DFT results

formula, symmetry, case, theory, remark, result
tetragonal PdAu4Ag5, "P4/mmm, #123", "neutral Pd-on-Au antisite defect (Pd_Au) (site 2 of 2), 40-atom simulation cell", r²SCAN, -, average outward displacement of the defect's nearest neighbors -0.020 Å; displacement d_max of the most displaced host atom 0.032 Å
Ge5Si7C4, P1, "neutral Ge vacancy (site 1 of 5), 32-atom cell", r²SCAN, doubtful: a label or description may not fit the structure that was computed, average outward displacement of the defect's nearest neighbors -0.643 Å
tetragonal BaCaLa, "P4/nmm, #129", "neutral Ca-on-La antisite defect (Ca_La), 24-atom simulation cell", r²SCAN, -, average outward displacement of the defect's nearest neighbors 0.043 Å; displacement d_max of the most displaced host atom 0.125 Å
Mg5AgIn4, P4/mmm, "neutral In vacancy (site 2 of 2), 40-atom cell", r²SCAN, -, average outward displacement of the defect's nearest neighbors -0.101 Å; displacement d_max of the most displaced host atom 0.236 Å
rhombohedral Mg2In3GaO8, "R-3m, #166", "neutral Ga vacancy (V_Ga), 56-atom simulation cell", r²SCAN, -, average outward displacement of the defect's nearest neighbors 0.346 Å; displacement d_max of the most displaced host atom 0.346 Å
tetragonal ScRh2NiB, "P4/mmm, #123", "neutral Sc vacancy (V_Sc), 30-atom simulation cell", r²SCAN, -, average outward displacement of the defect's nearest neighbors 0.016 Å; displacement d_max of the most displaced host atom 0.049 Å
rhombohedral Y6IrO12, "R-3, #148", "neutral O vacancy (V_O) (next to 4 Y), 38-atom simulation cell", HSE, -, average outward displacement of the defect's nearest neighbors 0.223 Å; displacement d_max of the most displaced host atom 0.343 Å
tetragonal InAl8, "I4/mmm, #139", "neutral In-on-Al antisite defect (In_Al) (next to 11 Al and 1 In), 27-atom simulation cell", r²SCAN, -, average outward displacement of the defect's nearest neighbors 0.058 Å; displacement d_max of the most displaced host atom 0.083 Å
rhombohedral Ru2IrNiAl4, "R-3m, #166", "neutral Ir-on-Al antisite defect (Ir_Al) (8-fold site), 32-atom simulation cell", r²SCAN, -, average outward displacement of the defect's nearest neighbors 0.032 Å; displacement d_max of the most displaced host atom 0.066 Å
rhombohedral VMoMnFeAl, "R3m, #160", "neutral vanadium-on-Al antisite defect, 35-atom simulation cell", r²SCAN, -, average outward displacement of the defect's nearest neighbors -0.017 Å; displacement d_max of the most displaced host atom 0.084 Å
trigonal In2Ga4P3Sb3, "P3m1, #156", "neutral Ga-on-P antisite defect (Ga_P) (next to 3 Ga and 1 In), 48-atom simulation cell", r²SCAN, -, average outward displacement of the defect's nearest neighbors -0.025 Å; displacement d_max of the most displaced host atom 0.081 Å
WSn3S4Se4, R3m, "neutral S vacancy (next to 3 Sn), 48-atom cell", r²SCAN, -, average outward displacement of the defect's nearest neighbors 0.129 Å; displacement d_max of the most displaced host atom 0.199 Å
triclinic Nb10Ga3Sn3, "P1, #1", "neutral Nb vacancy (V_Nb) (next to 1 Ga, 2 Nb and 3 Sn), 32-atom simulation cell", r²SCAN, -, average outward displacement of the defect's nearest neighbors -0.128 Å; displacement d_max of the most displaced host atom 0.160 Å
tetragonal ScAg2GaS4, "I-4, #82", "neutral Ag vacancy (V_Ag) (site 1 of 2), 32-atom simulation cell", GGA-PBEsol, -, average outward displacement of the defect's nearest neighbors -0.124 Å; displacement d_max of the most displaced host atom 0.139 Å
tetragonal Y2Sc4Ge3O2, "I4/mmm, #139", "neutral Ge vacancy (V_Ge) (9-fold site), 33-atom simulation cell", r²SCAN, -, average outward displacement of the defect's nearest neighbors 0.041 Å; displacement d_max of the most displaced host atom 0.144 Å
orthorhombic Pt5Ni2Si, "Pbam, #55", "neutral Pt vacancy (V_Pt) (next to 4 Ni, 7 Pt and 1 Si), 32-atom simulation cell", r²SCAN, -, average outward displacement of the defect's nearest neighbors -0.059 Å; displacement d_max of the most displaced host atom 0.214 Å
cubic HfCo2Al, "Fm-3m, #225", "neutral Co vacancy (V_Co), 32-atom simulation cell", r²SCAN, doubtful, average outward displacement of the defect's nearest neighbors -0.042 Å; displacement d_max of the most displaced host atom 0.123 Å
hexagonal SrNi2Ge, "P63/mmc, #194", "neutral Ni vacancy (V_Ni), 32-atom simulation cell", r²SCAN, -, average outward displacement of the defect's nearest neighbors 0.001 Å; displacement d_max of the most displaced host atom 0.156 Å
NbVW2, F-43m, "neutral Nb-on-W antisite (next to 4 V and 4 W), 32-atom cell", r²SCAN, -, average outward displacement of the defect's nearest neighbors 0.026 Å; displacement d_max of the most displaced host atom 0.027 Å
UNi5, F-43m, "neutral U-on-Ni antisite (6-fold site), 24-atom cell", r²SCAN, -, average outward displacement of the defect's nearest neighbors 0.064 Å; displacement d_max of the most displaced host atom 0.111 Å
monoclinic Ag3Al5, "P2/m, #10", "neutral Al vacancy (V_Al) (next to 4 Ag and 8 Al), 32-atom simulation cell", r²SCAN, -, average outward displacement of the defect's nearest neighbors -0.041 Å; displacement d_max of the most displaced host atom 0.052 Å
tetragonal V2MoCr, "P4/mmm, #123", "neutral Cr vacancy (Vac_Cr), 32-atom simulation cell", r²SCAN, -, average outward displacement of the defect's nearest neighbors -0.041 Å; displacement d_max of the most displaced host atom 0.045 Å
Sr3Gd4O9, R3, "neutral Gd vacancy (site 4 of 4), 32-atom cell", GGA-PBEsol, -, average outward displacement of the defect's nearest neighbors 0.243 Å; displacement d_max of the most displaced host atom 1.340 Å
orthorhombic Sr2Zn4Ga3Ge, "C222, #21", "neutral Ga-on-Zn antisite defect (Ga_Zn) (site 1 of 3), 30-atom simulation cell", r²SCAN, -, average outward displacement of the defect's nearest neighbors 0.022 Å; displacement d_max of the most displaced host atom 0.040 Å